Compound & Symmetry & Case & Functional & Calculated smallest direct gap [eV] \\
\hline
BeZnS2 & P3m1 & biaxial ε∥ = -3%, (0001) plane & GW (G0W0 from PBE) & 4.212 \\